Q: What does HSE06 give for C incorporated on the B sublattice paired with the B vacancy in c-boron nitride (charge -1, spin 1/2, about Cs symmetry, nucleus: B with 4 N at 1.52 to 1.59 Å, 1.52 Å from the atom with the most spin, mean of 2 alike)?
A: The CQ(¹¹B) is 0.47 MHz, the electric field gradient asymmetry parameter is 0.73, the spin density integrated over the atom's Voronoi cell is -0.005 electrons, the s-orbital spin population in the atom's PAW sphere is -0.004 electrons and the net p-electron spin within the atom's projector augmented-wave sphere is -0.012 electrons.